* Fe3C (P6322): DFT (PBEsol) electronic DOS in a window of about ±0.2 eV centered on the Fermi energy 0.831 states/eV per atom, spin polarisation in the vicinity of the Fermi level -28.54 %, largest atomic spin magnetic moment 1.856 μB, magnetocrystalline anisotropy energy (positive for an easy axis) 0.036 meV atom⁻¹, K_MCA (> 0 for an easy axis) 0.598 MJ/m³, orbital magnetic moment μL of the most magnetic species 0.044 μB; vs observed: Fe3C (Pnma): magnetic anisotropy constant = 0.45 MJ/m³ (298 K)
* LaNiAs₂ (P4/nmm), +2% (001) biaxial strain, out-of-plane dimension fixed: SCAN+rVV10 electronic DOS in a window of about ±0.2 eV centered on the Fermi energy 0.689 states/eV per atom